| compound | space group | functional | result |
|---|---|---|---|
| Gd3(BO3)2F3(1 0 0) surface | C2/c, No. 15 | r²SCAN | surface energy σ 0.84 J m⁻² |
| ZrTiAs2 | P63mc | r²SCAN | incompressibility 126 GPa |